First-principles data

## the gas-phase dissociation RuCp(allyl) → RuCp + allyl
ωB97M-V//ωB97X-D3(BJ) results
remark: not checked against measurements
bond dissociation energy (BDE) at 0 K: 3.79 eV

## electron ionization of gaseous SbH2(NCO) with neutral loss of SbH2 to leave NCO⁺ and 2 free electrons
CCSD(T)//ωB97X-D3(BJ) results
remark: not checked against measurements
thermochemical threshold at 0 K: 14.88 eV

## α-cristobalite SiO2(101) slab terminated by 4.9 single Si–OH groups per nm² of surface, etch step (*O)HfF3 + HCl(g) → *OH + HfClF3(g) (HCl breaking the last Hf-O back bond; once the site has reacted with 2 HF; Hf in place of the reacting Si atom; the site also has a dative bond to *OH), periodic slab with a lateral area of 1.63 nm²
rev-vdW-DF2//r²SCAN+rVV10 results
remark: r2SCAN+rVV10 missed its lab check on barriers; a higher saddle may lie on the way; the products lie above the transition state; the reference surface relaxed to a lower form; the saddle covers only a later part of the step
intrinsic activation barrier (referenced to the adsorbed reactants): 0.56 eV
relative TS energy (separated reactants = 0): 0.26 eV
maximum energy increase from any state to any later state along the reaction path, counting desorption: 1.26 eV

## gas-phase reaction GeMe3(nPr) → GeMe3 + nPr
a collision-limit estimate on ωB97M(2)//PBE0-D3(BJ) results
remark: not checked against measurements
upper bound on log10(k∞/s⁻¹) at 200 °C: -16.6
upper bound on log10(k∞/s⁻¹) at 300 °C: -10.2
upper bound on log10(k∞/s⁻¹) at 400 °C: -5.8

## breakdown of CH3N(CH2)CH2CHN(CH2)CH3 already adsorbed on Co/Si-terminated CoSi(100) into CH3NCH2CHN(CH2)CH3* and CH2*
harmonic transition-state theory on RPBE//rev-vdW-DF2 results
log10 of the forward rate coefficient in s⁻¹ at 200 °C: 3.5
log10 of the forward rate coefficient in s⁻¹ at 300 °C: 5.2
log10 of the forward rate coefficient in s⁻¹ at 400 °C: 6.5
log10 of the reverse rate coefficient in s⁻¹ per surface site at 300 °C, for unit coverages of the reacting species: 0.9

## NiSi2 (Fm-3m), free-standing 1.66 nm diameter [110] nanowire, 63 atoms per repeat, as Ni21Si42, 300 K, current along the wire
PBEsol on rescaled r²SCAN geometries results
remark: not checked against measurements
G_ball (ΔEF = -0.2 eV): 15.4 G₀
G_ball (ΔEF = -0.1 eV): 15.7 G₀
G_ball (ΔEF = +0.1 eV): 15.0 G₀
G_ball (ΔEF = +0.2 eV): 14.8 G₀

## β-Si3N4(0001), surface coverage 6.0 NH2 nm⁻² and 6.0 NH nm⁻², reaction N-H* + Si(nPr)Cl3 → N-Si(nPr)Cl2* + HCl (first ligand exchange), 1.50 nm² slab cell
rev-vdW-DF2//r²SCAN+rVV10 results
remark: r2SCAN+rVV10 missed its lab check on barriers; other bonds change too
reverse barrier from the adsorbed products: 1.16 eV
energetic span δE, max(Ej − Ei) with state j after state i, desorption included: 0.98 eV

## a single Ir adatom at a B step (with a triangular microfacet), with W in every second site of its edge, of Ir(111)
r²SCAN+rVV10 results
remark: the added element's arrangement is assumed
distance to the nearest W atom at the step's foot: 2.43 Å
Bader charge at the foot of the step: -0.32 e
magnitude of the Hirshfeld-partitioned spin moment at the step foot: 0.03 μB